First-principles data

$\mathrm{N_{B}}$ in alpha-MoB$_{2}$ (1 out of 16) was studied in BEEF-vdW, where its substitution energy equals 2.50 eV.
A vanadium-on-Mg substitution in calcium titanate-type Al$_{2}$MgO$_{4}$ (1 out of 10) was studied in Hartree-Fock, where its computed widest gap near the Fermi level equals 14.92 eV and its computed gap between filled and empty levels equals 14.92 eV.
A two-dimensional crystal of Al$_{3}$B$_{5}$N$_{5}$P$_{3}$ (space group Cm) (2 ML) was studied in HSE06+D3(BJ) (remark: doubtful: the cell may not be fully relaxed), where its computed band gap equals 1.43 eV.
Within PET-OMat-S (machine-learned potential), Fe5Ag4Ni (space group Pmmm) is found to have a highest zone-centre vibration of the computed cell of 243.4 cm⁻¹.
Within LDA, a (0001)-oriented film of SnCu$_{3}$ (thickness ≈ 8 Å, Sb substituted for the outermost Sn) is found to have a density of states within about 0.2 eV of the Fermi level of 0.374 states/eV per atom.
Within HSE06, ZrNiGeAs (space group P4/nmm) is found to have a density of states within about 0.2 eV of the Fermi level of 0.422 states/eV per atom.
Within LDA, a (11$\bar{2}$0)-oriented film of Ni$_{2}$Pt$_{7}$ (~7 Å slab cut parallel to the {211} planes of the cubic parent structure) is found to have a net magnetic moment of 0.32 μB per atom.
$\mathrm{Se_{Te}}$ (site 2 of 6) in BiSb$_{2}$GaTe$_{6}$ (space group P1) (1 out of 18) was studied in HSE06 (remark: doubtful: the cells may differ in a second way, such as a distortion that only some of them made, so their differences needn't come from the stated change), where its density of states within about 0.4 eV of the Fermi level equals 0.036 states/eV per atom.
InPtMg (space group I4mm) was studied in HSE06, where its computed band gap equals 0.00 eV.
the IrSr$_{2}$O$_{3}$ (100) surface (space group Immm) (5.5 Å thick layer) was studied in PBEsol, where its work function equals 3.36 eV.
MoHf$_{2}$Si$_{2}$ (space group P4/mbm) was studied in PBEsol, where its volume equals 16.3 Å³ per atom.
Neutral $\mathrm{Pd_{Te}}$ in Pd$_{5}$MgTe (space group P4/mmm) (28-atom supercell, referenced to the pure elements) was studied in r2SCAN, where its formation energy equals 2.58 eV.
Within PBEsol+DMFT, Ni$_{2}$Pd (space group P$\bar{3}$m1) is found to have a largest lasting moment of a d shell in the paramagnet of 0.531 μB, a largest instantaneous moment of a d shell of 1.058 μB and a mass enhancement of the quasiparticles of 2.764.
A neutral Cu-on-In antisite (next to 12 Cu and 4 In) in HfCu8In3 (space group P1) (36-atom cell) was studied in r2SCAN, where its density of states within about 0.4 eV of the Fermi level equals 0.233 states/eV per atom.
Within MVS, a (010)-oriented film of Sn$_{5}$In (film thickness ca. 14 Å, Miller indices {110} referred to the underlying tetragonal lattice) is found to have a density of states within about 0.2 eV of the Fermi level of 0.486 states/eV per atom.
Within r2SCAN+SOC, the RhLaSr$_{2}$ (11$\bar{2}$0) surface (space group R3m) (4.1 Å thick layer) (remark: doubtful: the cells may differ in a second way, such as a distortion that only some of them made, so their differences needn't come from the stated change) is found to have a density of states within about 0.2 eV of the Fermi level of 1.227 states/eV per atom.